tetragonal Ti₄CrMoPt₂ [No. 123], on the lattice of Ti4CrMoCo2 by r2SCAN (remark: doubtful: the cells may be in different spin or electronic states, so their differences needn't come from the stated change) -> bulk modulus 240 GPa
trigonal SrZnS₂O₈ [No. 147] by MACE-MPA-0 (machine-learned potential) -> bulk modulus 36 GPa
Pb3Hg2S5 [I4/mmm] by PBEsol -> bulk modulus 61 GPa
tetragonal Ti₂IrRhCo₂Al₂ [No. 115] by PET-OMat-S (machine-learned potential) -> bulk modulus 187 GPa
Mo2SSeTe2 [P3m1] by rev-vdW-DF2 -> bulk modulus 46 GPa
K2AgCl [Cmcm] by PBEsol -> bulk modulus 14 GPa
rhombohedral Cd₆Ni [No. 148] by r2SCAN -> bulk modulus 73 GPa
tetragonal TiPt₅P [No. 123] by PET-OMat-S (machine-learned potential) -> bulk modulus 213 GPa
cubic Sr₃CaO₄ [No. 221] by MACE-MPA-0 (machine-learned potential) -> bulk modulus 88 GPa
tetragonal LaZn₂Si₂N [No. 123] by MACE-MPA-0 (machine-learned potential) -> bulk modulus 111 GPa
tetragonal Ta₃Co₄Al [No. 123] by EAM (force field) -> bulk modulus 165 GPa
PtCu [Pmmn] by PBEsol -> bulk modulus 218 GPa
rhombohedral SnRhF₆ [No. 148] by SevenNet-l3i5 (machine-learned potential) -> bulk modulus 39 GPa
orthorhombic RhAsS [No. 31] by PET-MAD-S 1.6 (machine-learned potential) -> bulk modulus 142 GPa
monoclinic Sr₂Zr₃O₈ [No. 12] by PBEsol -> bulk modulus 114 GPa
Ni4GeSi3 [P4mm] by GFN1-xTB (tight binding) -> bulk modulus 88 GPa
orthorhombic Rb₂Li₂ZrSe₄ [No. 21] by r2SCAN -> bulk modulus 17 GPa
monoclinic Mn₂FeNi₆ [No. 12] by SevenNet-0 (machine-learned potential) -> bulk modulus 151 GPa
tetragonal Cd₄SSe₂Te [No. 123] by SG4 -> bulk modulus 69 GPa
tetragonal Y₂RuPt₃Si₄ [No. 115] by r2SCAN -> bulk modulus 175 GPa
orthorhombic TiRu₂Al₅ [No. 47] by PBEsol -> bulk modulus 159 GPa
orthorhombic MgGa₂Te₄ [No. 40] by PET-OMat-S (machine-learned potential) -> bulk modulus 24 GPa
Ca3Ag2Sn [P4/mmm] by HISS -> bulk modulus 36 GPa
La3Al4Ge2 [C2/m] by r2SCAN -> bulk modulus 72 GPa
HfTa2SiC4 [P3m1] by HISS -> bulk modulus 204 GPa
cubic RuBi₂ [No. 225] by PBEsol -> bulk modulus 105 GPa
rhombohedral Mo₃Ru₂Cu₃ [No. 155] by PBEsol -> bulk modulus 232 GPa
monoclinic Mg₂GeSiO₆ [No. 9] by rigid-ion Morse (force field) -> bulk modulus 77 GPa
triclinic Y₃CuS₆ [No. 2] by MACE-MPA-0 (machine-learned potential) -> bulk modulus 61 GPa
Pd2Ge [P4/nmm] by PET-MAD-S 1.6 (machine-learned potential) -> bulk modulus 154 GPa
tetragonal ZrCr₄Co [No. 123] by SevenNet-l3i5 (machine-learned potential) -> bulk modulus 203 GPa
trigonal Na₂AgF₃ [No. 164] by PET-MAD-S 1.6+D3(BJ) (machine-learned potential) -> bulk modulus 60 GPa